Calculated properties

an O vacancy near the interface of HfO2/SiO2 on Si(110), 0.2 Å into the amorphous SiO2 from interface 1, the upper (110) face of Si against SiO2, at a site bonded to 2 Si; TASK (remark: one site in one model; shallow levels aren't counted); q for all EF within the Si band gap 0.00 e
an N dangling bond (backed by two Si) with added Cl near the interface of nitrided SiO2 on Si(001), 2.0 Å into the amorphous SiO2 from interface 2; r²SCAN (remark: one site in one model; shallow levels aren't counted; a lower structure may be missing); q for all EF within the Si band gap 0.00 e